DFT results

Calculations on LiHgZn3InS6 (space group Pm) with r2SCAN yield a volume of 20.4 Å³/atom.
Calculations on TiPt2Cd (space group I4/mmm) with r2SCAN yield a volume of 16.0 Å³/atom.
With r2SCAN+rVV10, we obtain for Ba5Ir4As4Br2F4 (space group I4/mmm) a volume of 21.7 Å³/atom.
Calculations on triclinic Rb2MgS3 (space group P-1) with r2SCAN+rVV10 yield a volume of 29.4 Å³/atom.
Calculations on CaLaTh2N4 (space group P2/m) with r2SCAN yield a volume of 17.4 Å³/atom.
Calculations on monoclinic CaYAlTiO6 (space group P21) with r2SCAN yield a volume of 10.7 Å³/atom.
With r2SCAN, we obtain for triclinic LiSrLa3ZnSb2O12 (space group P1) a volume of 12.8 Å³/atom.
With r2SCAN, we obtain for rhombohedral Sn32GeS7F48 (space group R3) a volume of 19.5 Å³/atom.
With r2SCAN, we obtain for Na2ZnSiSe4 (space group I-42m) a volume of 22.7 Å³/atom.
With r2SCAN, we obtain for CsSc2ThTe2 (space group Amm2) a volume of 31.5 Å³/atom.
With r2SCAN, we obtain for hexagonal YNbN2 (space group P63/mmc) a volume of 12.2 Å³/atom.
Calculations on rhombohedral Ge3Te2O12 (space group R-3) with HSE06 yield a volume of 10.2 Å³/atom.
With r2SCAN, we obtain for Ba2ZnTaO6 (space group Fm-3m) a volume of 13.6 Å³/atom.
With HSE06+D3, we obtain for trigonal Bi2Sn2S5 (space group P-3m1) a volume of 24.2 Å³/atom.
With r2SCAN+rVV10, we obtain for K2Mg5SnO8 (space group R-3m) a volume of 11.2 Å³/atom.
With PBEsol, we obtain for TiTaCr2C3 (space group Cm) a volume of 10.4 Å³/atom.